{"compound": "AgLiCl2", "space_group": "R-3m", "method": "GGA-PBE", "enthalpy of formation [eV/atom]": -1.12}
{"compound": "Si2GeO6", "space_group": "C222", "method": "GGA-PBE", "remark": "doubtful: it includes the strain energy of another functional's geometry", "enthalpy of formation [eV/atom]": -2.36}
{"compound": "MoNb₂CN₂", "space_group": "P3m1", "method": "AM05", "remark": "doubtful: it includes the strain energy of another functional's geometry", "enthalpy of formation [eV/atom]": -0.80}
{"compound": "NiAuIn2", "space_group": "C2/m", "method": "GGA-PBEsol", "enthalpy of formation [eV/atom]": -0.18}
{"compound": "hafnium nitride", "space_group": "P-6m2", "method": "revPBE", "remark": "doubtful: it includes the strain energy of another functional's geometry", "enthalpy of formation [eV/atom]": -1.36, "experiment": "HfN (B1, Fm-3m): formation enthalpy = -1.91 eV/atom (298 K)"}
{"compound": "Nd₂Co₁₄Sn₃", "space_group": "R3m", "method": "GGA-PBE", "enthalpy of formation [eV/atom]": -0.09}
{"compound": "Co9Ag", "space_group": "Amm2", "method": "PET-OMat-S (machine-learned potential)", "enthalpy of formation [eV/atom]": 0.14}
{"compound": "Ca2LaFeO6", "space_group": "R-3", "method": "GGA-PBE", "enthalpy of formation [eV/atom]": -2.39}
{"compound": "Na₄NCl", "space_group": "P-6m2", "method": "r2SCAN meta-GGA", "remark": "doubtful: it includes the strain energy of another functional's geometry", "enthalpy of formation [eV/atom]": -0.37}
{"compound": "Hf₃ZrN₄", "space_group": "Imm2", "method": "DFT-LDA", "enthalpy of formation [eV/atom]": -2.16}
{"compound": "Cs₂Sn₂Cl₃Br₃", "space_group": "Pmm2", "method": "r2SCAN meta-GGA", "enthalpy of formation [eV/atom]": -1.55}
{"compound": "Ge2SSe", "system": "sheet", "method": "GGA-PBE", "enthalpy of formation [eV/atom]": -0.20}